Simulation summary

- Sc2In3AlN6 (Pm, monoclinic), +1% uniaxial strain along [100]: DFT (r2SCAN) distance from nitrogen to the furthest atom in its first coordination sphere 2.382 Å, average transverse strain -0.237 %
- Mo3W5N8 (C2/m), -1.2% uniaxial strain along [001]: DFT (PBE) distance from nitrogen to the furthest atom in its first coordination sphere 2.201 Å, average transverse strain 0.339 %